{"compound": "Σ7 (41-50)[0001] symmetric tilt grain boundary in hcp Hf", "method": "DFT-r2SCAN", "remark": "a lower structure may exist; may depend on the cell's size; the boundary is a wide layer", "nearest-neighbour Hf–Hf distance [angstrom]": 2.87}
{"compound": "α-cristobalite SiO2(101) (4.9 single silanols nm⁻²) following replacement of 1.2 OH nm⁻² by Cl", "system": "surface area of 1.63 nm² per cell", "method": "r2SCAN+rVV10", "vacuum-referenced valence-band maximum (VBM) of the slab [eV]": -8.23, "conduction band minimum of the slab relative to vacuum [eV]": -1.61}
{"compound": "O_Ir in Ir(111) (site depth 4.4 Å)", "system": "O moves off-site on relaxation", "method": "RPBE on rescaled rev-vdW-DF2 geometries", "remark": "the same calculation in rev-vdW-DF2 missed its lab check on pure metals", "reaction energy for substituting O for Ir, consuming H2O(g) and releasing H2(g) and Ir(s) [eV]": 4.43}
{"compound": "adsorbate-free W(100)", "system": "one impact of a neutral 8 eV He atom, perpendicular impact on a slab at 0 K, lateral offsets of 1.08 Å from an uppermost W and 1.44 Å from W lying 1.5 Å below the top, depth positive below the highest host atom", "method": "r2SCAN molecular dynamics", "remark": "one trajectory, not a mean", "slab kinetic energy at 23.5 fs [eV]": 0.19, "slab kinetic energy at 34.1 fs [eV]": 0.43, "slab kinetic energy at 38.4 fs [eV]": 0.52, "slab kinetic energy at 42 fs [eV]": 0.51, "slab kinetic energy at 49 fs [eV]": 0.45, "slab kinetic energy at 91.3 fs [eV]": 0.18}
{"compound": "amorphous In-Ga-Zn oxide (In:Ga:Zn = 1:4:1)", "system": "O atom (neighbours Ga at 1.81 Å (which has 4 O), Ga at 1.90 Å (3 O), Ga at 2.04 Å (5 O); 2.89 Å from the defect) at an O vacancy (charge 0; the missing O was bonded to 1 In and 2 Ga; nearest metals Ga at 1.3 Å, Ga at 1.6 Å, In at 2.2 Å, In at 3.4 Å and Ga at 3.4 Å)", "method": "LAK ΔSCF on r2SCAN geometries", "remark": "not checked against measurements; a learned potential made the glass", "core-electron binding energy shift ΔCEBE of O 1s from the O mean in the defect-free film [eV]": -0.05}
{"compound": "interstitial F in amorphous In-Ga-Zn oxide (In:Ga:Zn = 5:1:3)", "system": "at a site where it rests at charge -1 as a fluoride ion, with F bonded to Ga at 1.99 Å, In at 2.21 Å, Fermi level at the conduction band minimum, against ½F2", "method": "DFT-r2SCAN", "remark": "a learned potential made the glass; not checked against measurements; one site in one model", "formation energy at charge -1 [eV]": -2.81}
{"compound": "ZB AsIn", "system": "B-for-In substitution (B_In), charge-neutral", "method": "DFT-PBEsol", "B-As bond length (4 nearest As atoms) [angstrom]": 2.18}
{"compound": "plasma-free ALD of ruthenium on (0001)-oriented ruthenium (first pulse Ru(C6H6)(chd), second pulse N2H4)", "system": "doses: 10 Pa for 2 s then 100 Pa for 10 s, with 5 s purges, chd: 1,3-cyclohexadiene", "method": "a mean-field microkinetic model on rev-vdW-DF2 (worse than guessing on published processes)", "remark": "this model missed its lab check; the model has no sink for the precursor's carbon, so any that stays limits growth; no sign that the precursor is stable; rests on which adsorbates are assumed to crowd each other; the precursor may go on decomposing, so the real window may end far lower; the film may be impure; near this end, growth that counts as self-limited may still rise with the dose", "ALD process window, max. temperature (50–400 °C scanned) [°C]": 400}
{"compound": "HfO2", "space_group": "Pca21, No. 29", "system": "Si-for-O substitution (Si_O), at the 4a Wyckoff position with 3 Hf + 1 O neighbours, average distance 2.21 Å", "method": "DFT-r2SCAN", "number of unpaired electrons in the +6 charge state": 0.0, "number of unpaired electrons in the +2 charge state": 0.0, "number of unpaired electrons in the +1 charge state": 1, "number of unpaired electrons in the 0 charge state": 0.0, "number of unpaired electrons in the -2 charge state": 0.0, "Si local moment for q = +1 (PAW sphere) [μB]": 0.11}
{"compound": "single water molecule incorporated molecularly or as two hydroxyl groups in melt-quenched amorphous InGaZnO4 (3 K/ps)", "system": "at a site beside a void where it rests at charge 0 as two hydroxyls, with O bonded to In at 2.18 Å, In at 2.31 Å, Zn at 2.38 Å, and O bonded to Zn at 2.05 Å, In at 2.12 Å, In at 2.38 Å, Fermi level at the conduction band minimum, against water vapour", "method": "DD-PBE0", "remark": "a learned potential made the glass; not checked against measurements, and a related check on crystals missed; without dispersion; one site in one model", "formation energy at charge 0 [eV]": -0.45}
{"compound": "an isolated pair of neutral N and Tl atoms", "system": "lowest electronic state found, classical scattering by the repulsive part of the potential, by centre-of-mass energy", "method": "scalar-relativistic CCSD(T)", "remark": "not checked against measurements", "momentum-transfer cross section at 100 eV [Å²]": 3.07, "momentum-transfer cross section at 300 eV [Å²]": 1.84, "momentum-transfer cross section at 1000 eV [Å²]": 0.942, "momentum-transfer cross section at 3000 eV [Å²]": 0.447}
{"compound": "surface decomposition of SiCl2F2* to SiClF2* + Cl* on the Si termination of tetragonal-phase WSi2(112)", "method": "harmonic transition-state theory on rev-vdW-DF2", "remark": "this method missed its lab check on barriers; the saddle is mainly another motion than the bond's breaking", "log10(kf/s⁻¹) at 200 °C": 8.1, "log10(kf/s⁻¹) at 300 °C": 8.7, "log10(kf/s⁻¹) at 400 °C": 9.2, "log10 kb (s⁻¹ per site, unit coverages) at 300 °C": -2.9, "common logarithm of the reaction probability per molecule striking the surface from the gas at 300 °C": -4.8}
{"compound": "two-atom system of uncharged Ti and I in free space", "system": "in the lowest electronic state located", "method": "scalar-relativistic r2SCAN", "ε_HOMO(R = 2 Å) [eV]": -3.27, "ε_HOMO(R = 2.2 Å) [eV]": -3.56, "ε_HOMO(R = 2.4 Å) [eV]": -3.90}
{"compound": "dissociation of adsorbed CH3CH2OH into adsorbed CH3CHOH and H on CO-precovered Rh(111) (9.9 CO per nm²)", "system": "in-plane cell area 1.01 nm²", "method": "harmonic transition-state theory on RPBE//rev-vdW-DF2", "remark": "includes a transfer of charge that depends on the cell, and is probably overstated; the barrier may be too high, as the path starts above the reactants' lowest state; the barrier may be too low, as DFT didn't follow the whole path", "log10 kb (s⁻¹ per site, unit coverages) at 300 °C": 1.9}
{"compound": "Si3Ge (space group P-4m2) with substitutional P occupying 0.694% of the Si sublattice (2.5×10²⁰ atoms/cm³)", "system": "ordered alloy, periodic array of neutral dopants, site beside 4 Si, at the undoped r2SCAN lattice, site symmetry -42m, no spin-orbit coupling", "method": "TASK on r2SCAN geometries", "remark": "not checked against measurements; another form is close in energy, and other methods may prefer it", "host-core-aligned shift of the valence band maximum (VBM) with doping [eV]": -0.016, "unfolded weight at the valence band edge Ev [%]": 98, "P contribution to the valence band maximum [%]": 0.3, "EC(doped) − EC(undoped) with the host cores aligned [eV]": -0.027, "Bloch character retained by the conduction band edge [%]": 100, "P character of the CBM [%]": 0.5}
{"compound": "free-standing (001) slab of polar orthorhombic (Pca21) Hf0.5Zr0.5O2 with 6 cation layers", "system": "polar axis c, Hf and Zr in alternate planes, at +1.5% biaxial strain, bare, faces named by its polarization as cut", "method": "r2SCAN+rVV10", "remark": "not checked against measurements; the film left that phase as it relaxed, and what it became depends on the search", "mean metal–ligand bond distance ⟨d⟩ in metal layer 1 numbered from the positive polar face [angstrom]": 2.077, "mean metal–ligand bond distance ⟨d⟩ in metal layer 2 numbered from the positive polar face [angstrom]": 2.125, "mean metal–ligand bond distance ⟨d⟩ in metal layer 3 numbered from the positive polar face [angstrom]": 2.129, "mean metal–ligand bond distance ⟨d⟩ in metal layer 4 numbered from the positive polar face [angstrom]": 2.129, "mean metal–ligand bond distance ⟨d⟩ in metal layer 5 numbered from the positive polar face [angstrom]": 2.125, "mean metal–ligand bond distance ⟨d⟩ in metal layer 6 numbered from the positive polar face [angstrom]": 2.077}
{"compound": "gas-phase dissociative electron attachment e⁻ + TaF4(SMe) → TaF4 + SMe⁻", "method": "r2SCAN-D4//ωB97X-D3(BJ)", "remark": "not checked against measurements", "thermodynamic threshold energy at 0 K [eV]": 1.60}
{"compound": "amorphous In-Ga-Zn oxide (In:Ga:Zn = 1:2:1)", "system": "O atom (bonded to 2 In, 1 Ga and 1 Zn; to 1 In, 1 Ga and 1 Zn without the defect; 2.68 Å from the defect) at an O vacancy holding two H (charge 0; as two H on metals; the missing O was bonded to 3 In; nearest metals In at 2.1 Å, In at 2.1 Å, In at 2.1 Å, Ga at 3.2 Å and Zn at 3.7 Å)", "method": "DFT-r2SCAN", "remark": "not checked against measurements; a learned potential made the glass; with the core hole its sign may differ", "O 1s binding energy shift in the initial-state approximation, relative to the O mean in the pristine film [eV]": -0.26, "initial-state chemical shift of the O 1s XPS binding energy from the same atom's defect-free value [eV]": 0.23}
{"compound": "vacant O site in amorphous In–Ga–Zn oxide (In:Ga:Zn = 2:3:1)", "system": "independent structural model 8 with 174 atoms", "method": "DFT-r2SCAN", "remark": "a learned potential made the glass; not checked against measurements", "arithmetic mean of the locally relaxed energies at all O sites, relative to the lowest-energy form found, at charge +2 [eV]": 1.62, "std. dev. of the energy over all O sites, charge +2, locally relaxed structures [eV]": 0.71}
{"compound": "aqueous cleavage of the Si-O bond of Si(OH)2-O in the ring Si(OH)2O(Si(OH)2O)3 (a cluster model of SiO2) by H3PO4", "system": "3 additional explicit H₂O, etchant at 1 mol L⁻¹, associative reaction path", "method": "LC-ωPBE-D3(BJ)/SMD//B3LYP-D4", "remark": "this method missed its lab check", "Gibbs free energy barrier at 25 °C (largest rise from the reactants or any preceding minimum) [kJ/mol]": 65.6, "common logarithm of the transition-state theory (TST) rate per bond per second in 1 molar etchant at 25 °C": 1.3}
{"compound": "4H-SiC", "space_group": "P63mc", "system": "interstitial Cu, 4H polytype, charge +1, no free-carrier scattering, 1e20 defects/cm³", "method": "HSE06 (partly with r2SCAN force constants) + T-matrix and Boltzmann transport", "remark": "the same calculation in r2SCAN missed its lab check on dopants that give free carriers; the defect's scattering is probably a little low; from a small supercell, whose images affect the defect strongly", "mean phonon-defect scattering rate at 2 THz (force-constant perturbation only) [ns⁻¹]": 0.073, "mean phonon-defect scattering rate at 3 THz (force-constant perturbation only) [ns⁻¹]": 0.41, "mean phonon-defect scattering rate at 4 THz (force-constant perturbation only) [ns⁻¹]": 1.5, "mean phonon-defect scattering rate at 6 THz (force-constant perturbation only) [ns⁻¹]": 11, "mean phonon-defect scattering rate at 8 THz (force-constant perturbation only) [ns⁻¹]": 54, "mean phonon-defect scattering rate at 12 THz (force-constant perturbation only) [ns⁻¹]": 100}
{"compound": "two-atom system of uncharged Li and Ga in free space", "system": "lowest electronic state found, head-on collision, vs. center-of-mass energy", "method": "scalar-relativistic r2SCAN", "remark": "not checked against measurements", "r_min(E = 1 eV) [angstrom]": 1.742, "r_min(E = 3 eV) [angstrom]": 1.503, "r_min(E = 10 eV) [angstrom]": 1.181, "r_min(E = 30 eV) [angstrom]": 0.897, "r_min(E = 100 eV) [angstrom]": 0.645, "r_min(E = 300 eV) [angstrom]": 0.4409}
{"compound": "single Pt atom on suspended pristine graphene, 6% biaxial tension applied", "system": "adsorption configuration, supercell of 72 atoms excluding the adatom", "method": "r2SCAN+rVV10", "work function of the atom-bearing side [eV]": 4.51}
{"compound": "bulk CuCl2", "space_group": "C2/m", "system": "etch reaction CuCl2(s) + 2 Hacac(g) → Cu(acac)2(g) + 2 HCl(g)", "method": "r2SCAN+rVV10", "overall reaction energy per atom removed [eV]": 1.55}